DFT results

We ran optB88-vdW on Au₂PdIn (I4/mmm, No. 139) and found that its formation energy is -0.2 eV/atom.

When MgZnSn (F-43m) is calculated with RPA@r2SCAN, the formation energy is -0.1 eV/atom.

We ran DFT-PBEsol on BaYBS₄ (C2/m, No. 12) and found that its formation energy is -1.6 eV/atom.

We ran MACE-MPA-0 (machine-learned potential) on Ca3SbBr3 (Pm-3m) and found that its formation energy is -1.8 eV/atom.

We ran DFT-PBEsol on BiCuOTe (P4/nmm) and found that its formation energy is -0.6 eV/atom.

We ran MACE-MPA-0 (machine-learned potential) on AgScMnCl₆ (P312, No. 149) and found that its formation energy is -1.5 eV/atom.

We ran DFT-PBEsol on La₂AgCu (Amm2, No. 38) and found that its formation energy is -0.2 eV/atom.

We ran DFT-PBEsol on Mg₂HgZn₂Te₅ (R3m, No. 160) and found that its formation energy is -0.5 eV/atom.